First-principles data

With LAK on r²SCAN geometries, we obtain for an O atom (bonded to 1 In, 1 Ga and 1 Zn at 1.83 to 2.10 Å) in amorphous InGaZnO₄ generated with a cooling rate of 3 K/ps (undefected host, quenched structure no. 7) (remark: such values missed their lab check; a learned potential made the glass) a quadrupole coupling C_Q of ¹⁷O of 4.42 MHz.